r²SCAN+rVV10 with HSE06 band edges predicts that MoS₂(0001) [R3m] on an AlInAs₂(112) [P4̄m2] [zincblende (110)] substrate has a barrier height for holes going from the film to the substrate of -0.27 eV and a barrier height for electrons going from the substrate to the film of -0.26 eV.

r²SCAN+rVV10 with HSE06 band edges predicts that Rb₂Se(110) [Fm3̄m] on an AlInAs₂(112) [P4̄m2] [zincblende (110)] substrate has a barrier height for holes going from the film to the substrate of -1.32 eV and a barrier height for electrons going from the substrate to the film of -0.08 eV.

r²SCAN+rVV10 with HSE06 band edges gives RbMnF₃(100) [Pm3̄m] on a Ba₂ZnO₃(001) [C2/c] substrate a barrier height for holes going from the film to the substrate of -0.26 eV and a barrier height for electrons going from the substrate to the film of 0.76 eV.

r²SCAN+rVV10 with HSE06 band edges gives P4/nmm LaOF(001) on Pnma LaAsTe(001) a barrier height for holes going from the film to the substrate of -3.60 eV and a barrier height for electrons going from the substrate to the film of 2.34 eV.

r²SCAN+rVV10 with HSE06 band edges predicts that YOF(0001) [R3̄m] on a CuAlSe₂(101) [I4̄2d] substrate has a barrier height for holes going from the film to the substrate of -2.86 eV and a barrier height for electrons going from the substrate to the film of 1.49 eV.

r²SCAN+rVV10 with HSE06 band edges predicts that Nb₂Se₉(010) [P1̄] on an AlGaAs₂(100) [P4̄m2] [zincblende (110)] substrate has a barrier height for holes going from the film to the substrate of -0.28 eV and a barrier height for electrons going from the substrate to the film of -0.54 eV.

r²SCAN+rVV10 with HSE06 band edges predicts that BaTe₂(112) [I4/mcm] on a Sr₂Nb₂O₇(010) [Cmc2₁] substrate has a barrier height for holes going from the film to the substrate of 4.00 eV and a barrier height for electrons going from the substrate to the film of 1.03 eV.

r²SCAN+rVV10 with dielectric-dependent hybrid r²SCAN band edges gives CuInSe₂(101) [I4̄2d] on an AgGaSe₂(101) [I4̄2d] substrate (remark: not checked against measurements) a barrier height for holes going from the film to the substrate of 0.47 eV and a barrier height for electrons going from the substrate to the film of -0.36 eV.

r²SCAN+rVV10 with HSE06 band edges predicts that P-4m2 CdZnTe2(100) [zincblende (110)] on R3c ZnSnO3(11-20) has a barrier height for holes going from the film to the substrate of 2.57 eV and a barrier height for electrons going from the substrate to the film of 0.95 eV.

r²SCAN+rVV10 with HSE06 band edges gives MgGeAs₂(100) [I4̄2d] on a ZrO₂(111) [Fm3̄m] substrate a barrier height for holes going from the film to the substrate of 3.13 eV and a barrier height for electrons going from the substrate to the film of -0.35 eV.

r²SCAN+rVV10 with HSE06 band edges gives YNiBi(110) [F4̄3m] on a CdTe(110) [F4̄3m] substrate a barrier height for holes going from the film to the substrate of 1.41 eV and a barrier height for electrons going from the substrate to the film of 0.34 eV.

r²SCAN+rVV10 with HSE06 band edges gives AlInN₂(110) [Pmc2₁] [wurtzite (10-10)] on a Ga₂Te₅(100) [I4/m] substrate a barrier height for holes going from the film to the substrate of -1.60 eV and a barrier height for electrons going from the substrate to the film of -0.58 eV.